First-principles data

Crystal & Symmetry & Theory & Result \\
\hline
SrPd$_{2}$GaAl & I$\bar{4}$m2 & hybrid DFT (HSE06) & heat of formation -0.79 eV/atom \\
Ca$_{2}$HfZr$_{3}$Ir$_{4}$ & C222 & OFR2 & calculated E$_{g}$ 0.00 eV \\